| Compound | Symmetry | System | Method | Remark | Result |
|---|---|---|---|---|---|
| ordered Si0.5Ge0.5 | F-43m | primary knock-on silicon atom, primary knock-on atom with 4 bonds to Ge, given 29.7 eV of kinetic energy along [-1 0.15 0.55], 46° from head-on with a bonded neighbor, aimed 1.1 Å wide of the Ge atom 4.5 Å ahead, one 144-atom simulation at 0 K | PBEsol on r2SCAN geometries | not checked against measurements | maximum potential energy along the trajectory relative to the perfect crystal 20.21 eV |
| AlF3 (aluminum fluoride) | - | primary knock-on fluorine atom, α-AlF3 structure, struck atom bonded to 2 Al, 176-atom cell, T = 0 K, recoil about 3° from the reverse of one bond vector, 29° off the nearest bond vector, 57° to the c axis, passing 0.8 Å from the F atom 5.0 Å ahead, one 39.1 eV recoil run | r2SCAN molecular dynamics | - | ΔE_pot at 342.76 fs (relative to the pristine crystal) 13.52 eV |